Simulation summary

| compound | space group | functional | reflectivity at 450 nm [%] | reflectivity at 550 nm [%] | reflectivity at 633 nm [%] | reflectivity at 650 nm [%] |
|---|---|---|---|---|---|---|
| monoclinic Sr₂CaAl₂Sb₄ | C2/m, #12 | r²SCAN+rVV10 | 42 | 40 | 39 | 39 |
| tetragonal UIr₂Ge₂ | P4/nmm, #129 | r2SCAN | 45 | 48 | 52 | 53 |
| cubic Ba₂PdInO₆ | Fm3̄m, #225 | r2SCAN | 33 | 29 | 27 | 26 |
| trigonal Y₃SnS₂ | P3̄m1, #164 | r2SCAN | 33 | 40 | 46 | 49 |
| hexagonal Sr₂Au₂BiP | P6̄m2, #187 | r²SCAN+rVV10 | 46 | 49 | 46 | 46 |
| Pt7AuBi2Sb2 | I4/mmm | r2SCAN | 56 | 63 | 68 | 69 |
| orthorhombic V₁₂Rh₃Si | Pmmm, #47 | r2SCAN | 62 | 68 | 68 | 68 |
| ScAuSn | P63mc | r2SCAN | 52 | 56 | 51 | 51 |
| CaY4Rh5 | P4/mmm | r2SCAN | 33 | 45 | 56 | 59 |
| hexagonal Ti₆AlGe | P6̄m2, #187 | r2SCAN | 53 | 58 | 55 | 54 |
| Sr2Pt4AuGe3 | P-4m2 | r2SCAN | 50 | 51 | 57 | 59 |
| tetragonal MgHf₈ | I4/mmm, #139 | r2SCAN | 52 | 54 | 59 | 59 |